{"compound": "RbKH4N2", "space_group": "Pm", "system": "ε_[100] = -0.75%, uniaxial", "method": "PBE+D3(BJ)", "remark": "doubtful", "hole mass (harmonic mean over directions) [m_e]": 1.500}